Computed values

Calculations on trigonal GaSn3I3Br2Cl4 (space group P-3, no. 147) with HSE06+D3 yield a volume per atom of 35 Å³ per atom. With DFT-LDA, we obtain for rhombohedral NaSc7Zr2N10 (space group R3m, no. 160) a volume per atom of 11 Å³ per atom. With r2SCAN meta-GGA, we obtain for trigonal Ti7V2PbSnC8 (space group P3m1, no. 156) a volume per atom of 12 Å³ per atom. Calculations on orthorhombic CaY14HfON15 (space group Imm2, no. 44) with r2SCAN+rVV10 yield a volume per atom of 14 Å³ per atom.